Calculated properties

Crystal & Space group & Case & measured & Method & Result \\
\hline
Sc₂F₃Br₃ & R3, #146 & - & - & PBE+D3(BJ) & lattice constant a 6.187 Å; lattice constant c 16.74 Å; density 3.470 g/cm³; mean distance to the nearest neighbour 2.281 Å; mean spacing of the layers 5.581 Å \\
BaNbS3 & P63/mmc & Zr substituting for Nb, 1 in 6 & - & r2SCAN & lattice constant a 6.924 Å; lattice constant c 5.794 Å; mean distance from the doped site to its 6 nearest neighbours 2.564 Å; change in volume per atom 1.376 % \\
HgAl₂Se₄ & C2, #5 & at a (110) biaxial strain of +3% & - & PBEsol & lattice constant a 7.969 Å; lattice constant b 11.11 Å; lattice constant c 5.764 Å \\
BaTiO3 & Amm2 & N substituting for O (next to 2 Ti), 1 in 18 & - & PBE & lattice constant a 3.989 Å; lattice constant b 5.845 Å; lattice constant c 5.879 Å; mean distance from the doped site to its 2 nearest neighbours 2.033 Å; change in volume per atom 1.343 % \\
TaNbO₅ & P2/m, #10 & point defect F_O (next to 2 Nb), 1 out of 20 & - & PBE & lattice constant a 3.884 Å; lattice constant b 7.751 Å; lattice constant c 6.894 Å; mean distance from the doped site to its 2 nearest neighbours 2.082 Å; change in volume per atom 0.909 % \\
fcc ruthenium metal & - & point defect Co_Ru, 1 out of 27 & - & PBEsol & lattice constant a 3.757 Å; mean distance from the doped site to its 12 nearest neighbours 2.645 Å; change in volume per atom -0.822 % \\
CdHgS2 & R3m & - & - & PBEsol & lattice constant a 4.144 Å; lattice constant c 20.25 Å; density 6.237 g/cm³; mean distance to the nearest neighbour 2.529 Å; shortest distance between two atoms 2.523 Å \\
Ge5Si9 & R3m & As substituting for Ge (site 4 of 5), 1 in 15 & - & PBEsol & lattice constant a 3.901 Å; lattice constant c 66.61 Å; mean distance from the doped site to its 4 nearest neighbours 2.447 Å; change in volume per atom -0.008 % \\
Ge₂Si₅ & Imm2, #44 & point defect P_Ge (site 4 of 4), 1 out of 8 & - & r2SCAN & lattice constant a 3.868 Å; lattice constant b 3.870 Å; lattice constant c 38.36 Å; mean distance from the doped site to its 4 nearest neighbours 2.342 Å; change in volume per atom -1.310 % \\
InGaAlP3 & P3m1 & - & - & PBE & lattice constant a 3.996 Å; lattice constant c 9.807 Å \\
NiCu2 & - & (010) film, about 11 Å thick & - & PBEsol & lattice constant a 2.490 Å; lattice constant b 7.477 Å; mean distance to the nearest neighbour 2.458 Å; height between the outermost atoms 8.759 Å \\
CaCo₂As₂ & I4/mmm, #139 & point defect Ge_As, 10% Ge doping & - & PBE & lattice constant a 4.021 Å; lattice constant c 10.27 Å; mean distance from the doped site to its 4 nearest neighbours 2.344 Å; change in volume per atom -0.062 % \\
HZO & I4₁/a, #88 & point defect N_O, 6.25% N doping & - & r2SCAN & lattice constant a 5.131 Å; lattice constant c 10.34 Å; mean distance from the doped site to its 2 nearest neighbours 2.133 Å; change in volume per atom 1.390 % \\
ZrTi₂O & Cmmm, #65 & - & - & PBE & lattice constant a 4.674 Å; lattice constant b 8.426 Å; lattice constant c 3.037 Å; density 5.635 g/cm³; mean distance to the nearest neighbour 2.152 Å; shortest distance between two atoms 2.091 Å \\
Cd5S2Se2Te & I-4m2 & - & - & PBEsol & lattice constant a 4.303 Å; lattice constant c 30.20 Å; density 5.416 g/cm³; mean distance to the nearest neighbour 2.600 Å; shortest distance between two atoms 2.552 Å \\
fluorite-type strontium fluoride & - & point defect Ag_Sr, 1 out of 8 & - & r2SCAN & lattice constant a 5.758 Å; mean distance from the doped site to its 8 nearest neighbours 2.425 Å; change in volume per atom -2.067 % \\
rock-salt barium telluride & - & - & a = 7 Å (cF8), density = 5.13 g/cm³ (298 K) & PBE & lattice constant a 7.089 Å; density 4.940 g/cm³; mean distance to the nearest neighbour 3.544 Å; shortest distance between two atoms 3.544 Å \\
β-tin & - & point defect Pb_Sn, 12.5% Pb doping & - & PBEsol & lattice constant a 5.868 Å; lattice constant c 3.196 Å; mean distance from the doped site to its 6 nearest neighbours 3.166 Å; change in volume per atom 2.399 % \\
rutile TiO2 & P42/mnm & - & a = 4.594, c = 2.959 Å (rutile), density = 4.17 g/cm³ (rutile, given as specific gravity) & LDA & lattice constant a 4.555 Å; lattice constant c 2.923 Å; density 4.375 g/cm³; mean distance to the nearest neighbour 1.932 Å; shortest distance between two atoms 1.932 Å \\
WMoCuAl₅ & P4/mmm, #123 & point defect Mn_W, 1 out of 4 & - & PBE & lattice constant a 3.772 Å; lattice constant c 8.228 Å; mean distance from the doped site to its 12 nearest neighbours 2.663 Å; change in volume per atom -0.793 % \\
Bi3Sb3Se4Te5 & P1 & - & - & r2SCAN+D3(BJ) & lattice constant a 4.221 Å; lattice constant b 10.50 Å; lattice constant c 11.17 Å \\
NiCuAl₄ & P3m1, #156 & point defect Hg_Al (next to 3 Ni), 1 out of 16 & - & r2SCAN & lattice constant a 2.779 Å; lattice constant c 12.64 Å; mean distance from the doped site to its 3 nearest neighbours 2.702 Å; change in volume per atom 2.099 % \\
cubic gallium(III) phosphide & - & - & a = 5.451 Å (zincblende, 298 K) & PBE & lattice constant a 5.506 Å \\
AlInO₃ & R3c, #161 & - & - & PBEsol & lattice constant a 5.142 Å; lattice constant c 13.32 Å \\